Calculated properties

amorphous HfO2 surface with OH groups at a density of 6.7 nm⁻², following the adsorption step Ru(PhEt)(Et-chd) + O-H* → O-Ru(PhEt)(Et-chd·H)*, reaction Ru(PhEt)(Et-chd·H)* + H2 → RuH(PhEt)* + Et-chd·H2, in-plane cell area 1.19 nm²
functional: r2SCAN+rVV10
remark: not checked against measurements; one patch of a glass that a learned potential made; the precursor's own reaction is doubtful
energy of the adsorbed products relative to the separated reactants: 0.70 eV
overall reaction energy, separated reactants to separated products: 0.94 eV
reaction energy for desorption of the gaseous product: 0.25 eV